- fluorite-type PtSn2: DFT (LDA) formation energy from the elements -0.47 eV atom⁻¹
- SrNiAl4 [Cmcm, no. 63]: DFT-r2SCAN formation energy from the elements -0.36 eV atom⁻¹
- Mn2Co5SiB2 [P4/mbm, no. 127]: DFT-r2SCAN formation energy from the elements -0.35 eV atom⁻¹
- NbRu35 [P-6m2, no. 187], spin-paired calculation: DFT-r2SCAN formation energy from the elements -0.01 eV atom⁻¹
- (H3O)4RhHfF12 [P-1, no. 2]: r2SCAN+rVV10 formation energy from the elements -1.88 eV atom⁻¹
- Ba3Te4O11 [P-1, no. 2]: DFT-HSE06 formation energy from the elements -1.81 eV atom⁻¹
- Zn2InPN4 [Pc, no. 7]: r2SCAN+rVV10 formation energy from the elements -0.50 eV atom⁻¹
- defect chalcopyrite HgAl2Te4: DFT-r2SCAN formation energy from the elements -0.48 eV atom⁻¹